| compound | space group | case | method | remark | log10 of the sulfur solubility (atoms per host atom) at 100 °C | log10 of the sulfur solubility (atoms per host atom) at 400 °C | log10 of the sulfur solubility (atoms per host atom) at 800 °C |
|---|---|---|---|---|---|---|---|
| Ni2Si (dinickel silicide) | Pnma | S(i) center, at 1 bar S2, assuming no compound formation | RPBE on rescaled r²SCAN geometries | not checked against measurements; the small cell strains the interstitial, raising its energy | -54.8 | -32.8 | -22.4 |
| WC (tungsten carbide) | P-6m2 | S(i) center, S on the C site with the host atom pushed off it, p(S2) = 1 bar, assuming no compound formation | PBEsol on rescaled r²SCAN geometries | not checked against measurements | -71.7 | -41.9 | -28.0 |
| IrO2 (iridium dioxide) | P4_2/mnm | S(i) center, S pushes one O aside and takes its lattice position, H2S/H2 atmosphere at 1 bar of each gas, barring compound formation | DFT (r2SCAN) | not checked against measurements | -64.4 | -37.1 | -24.3 |